Simulation summary

HSE06 run on gallium vacancy near the interface of SiO2 with the two polar faces of Al0.25Ga0.75N, Al0.25Ga0.75N side of interface 1 (metal face (0001), against SiO2), 5.8 Å deep, coordinated by 4 N (remark: one site in one model; a metastable level; the defect moves or rebonds away from this site; a broken-symmetry spin state; this method missed its lab check; includes rebonding) finished: vertical transition level relative to the valence band maximum of Al0.25Ga0.75N, q = +2 → +1 = 2.34 eV, relaxation energy after the vertical transition from charge +2 to +1 = 1.50 eV, 1D configuration coordinate offset ΔQ, charge states +2/+1 = 12.6 amu^½ Å
HSE06 run on a Ga vacancy near the interface of Si3N4 on the polar faces of Al0.25Ga0.75N, 5.8 Å into the Al0.25Ga0.75N from interface 1, the metal face, (0001), of Al0.25Ga0.75N against Si3N4, at a site bonded to 4 N (remark: one site in one model; this method missed its lab check) finished: vertical transition level relative to the valence band maximum of Al0.25Ga0.75N, q = -1 → -2 = 2.64 eV, relaxation energy after the vertical transition from charge -1 to -2 = 0.60 eV, vertical transition level relative to the valence band maximum of Al0.25Ga0.75N, q = -2 → -1 = 1.48 eV, relaxation energy after the vertical transition from charge -2 to -1 = 0.56 eV, 1D configuration coordinate offset ΔQ, charge states -1/-2 = 1.7 amu^½ Å